ZrNCl, Se substituting for Cl in a sheet, 1 in 8 | GGA-PBE (remark: doubtful: the moment doesn't fit the electron count, so bands are partly filled on this k-mesh) | total magnetic moment per cell: 0.778 Bohr magnetons | maximum local spin moment: 0.419 Bohr magnetons
alpha-CdSO4 (100) surface [#31], 6.6 Å film | GGA-PBE | surface energy: 0.3 J/m²
hafnium zirconium oxide (HfZrO4) [#11], (010)-oriented surface, 3.6 Å film | GGA-PBEsol | ionization potential (IP): 6.1 eV
CSi3 [#156] | GGA-PBE | electronic density of states near the Fermi level (within about 0.2 eV): 0.238 states/eV per atom | mean Fermi velocity ⟨vF⟩: 5.343 10⁵ m/s
Ag2GaAlO4 [P-3m1] | SevenNet-l3i5 (machine-learned potential) (remark: without LO-TO splitting) | top zone-centre optical mode: 676 1/cm
In3GaN4 [P3m1], neutral N vacancy (site 3 of 4), 32-atom cell, from the pure elements | GGA-PBEsol | defect formation enthalpy ΔHf: 2.2 eV
Sb4Se3Te3 [#12], 2D sheet, 1 layer | HSE06+D3(BJ) | electron affinity: 4.5 eV
zinc hafnium oxide (Zn2HfO4) [#227], Y substituting for Hf, 1 in 4 | GGA-PBE (remark: doubtful: the moment doesn't fit the electron count, so bands are partly filled on this k-mesh) | total magnetic moment per cell: 0.785 Bohr magnetons | maximum local spin moment: 0.083 Bohr magnetons